Computed values

| Formula | Symmetry | Functional | Remark | E_f [eV atom⁻¹] |
|---|---|---|---|---|
| Li9Pb4 | P6_3/mmc, No. 194 | DFT-r2SCAN | doubtful: it includes the strain energy of another functional's geometry | -0.35 |
| Al3B5Sb8 | P3m1 | r2SCAN+rVV10 | doubtful: it includes the strain energy of another functional's geometry | 0.43 |
| RuIr | P-3m1, No. 164 | DFT-PBEsol | - | -0.02 |
| Fe2Co3Pd3 | P4mm, No. 99 | PET-OMat-S (machine-learned potential) | - | -0.03 |
| B2NAs | C2/m, No. 12 | DFT (LDA) | doubtful: it includes the strain energy of another functional's geometry | -0.23 |
| ZrPtSi2 | Pmn2_1, No. 31 | DFT-PBE | - | -0.71 |
| WTaS4 | P-3m1 | DFT-r2SCAN | doubtful: it includes the strain energy of another functional's geometry | -1.02 |
| FeCoNi2 | Fm-3m | r2SCAN+rVV10 | - | 0.07 |